Calculated properties

We ran MACE-MPA-0 (machine-learned potential) on PbHgAg2S2Te2 (space group C2) (under uniaxial strain of +2% in the [010] direction) and found that its volume per atom is 31 Å^3/atom.

We ran PET-OMat-S (machine-learned potential) on paramontroseite VO2 (space group Pnma) (under uniaxial strain of -2% in the [001] direction) (remark: doubtful: it relaxed to a cell whose proportions differ from the given one's by over 8%) and found that its strain energy is 1.164 meV/atom and its σ_uniaxial (tensile > 0) is -1.640 GPa.

We ran PET-MAD-S 1.6 (machine-learned potential) on Mo3NbTi2 (space group R-3m) and found that its bulk modulus B is 181 GPa.

We ran HSE06 on FeBaS2O8 (space group P-3m1) and found that its highest spin magnetic moment among all atomic sites is 3.649 μB.